compound & case & functional & remark & electron injection barrier at the electrode from which the polarization points away [eV] & n-type SBH (polarization into the interface) [eV] & hole barrier height for polarization directed away from the interface [eV] & p-type Schottky barrier with polarisation pointing towards the interface [eV] \\
\hline
a shorted capacitor of polar (Pca21) Hf0.5Zr0.5O2 (001) between Mo(110) electrodes & 8 cation planes thick, ordered alloy, bcc Mo strained to fit the film, abrupt single-domain model, polarization counted from cubic fluorite, with Nb in place of all the outermost cations and 1/2 O added for each outermost cation at its top interface, polarized toward the top interface & PBEsol on r2SCAN+rVV10 geometries & the same calculation in HSE06 missed its lab check & 1.41 & 1.39 & 2.62 & 2.64 \\
Ru/o-Hf$_{0.5}$Zr$_{0.5}$O$_2$/Ru stack in short circuit ((111)-oriented Pca2_1 film, (0001)-oriented metal) & 6 cation planes thick, ordered alloy, hcp Ru strained to fit the film, abrupt single-domain model, polarization counted from cubic fluorite, with 1/2 O removed for each outermost cation at its top interface, polarized toward the top interface & PBEsol with a finer k-mesh on r2SCAN+rVV10 geometries & the same calculation in HSE06 missed its lab check & 1.48 & 1.34 & 2.54 & 2.67 \\
TiN/o-Hf$_{0.5}$Zr$_{0.5}$O$_2$/TiN stack in short circuit ((001)-oriented Pca2_1 film, Ti-terminated (111) electrodes) & 8 cation planes thick, ordered alloy, rock-salt TiN strained to fit the film, abrupt single-domain model, polarization counted from cubic fluorite, with 1/6 O removed for each outermost cation at its top interface, polarized toward the top interface & r2SCAN+rVV10 & the same calculation in HSE06 missed its lab check; a band edge is near the Fermi level in r2SCAN+rVV10, so carriers may spill into the film & 0.85 & 0.29 & 3.74 & 4.30 \\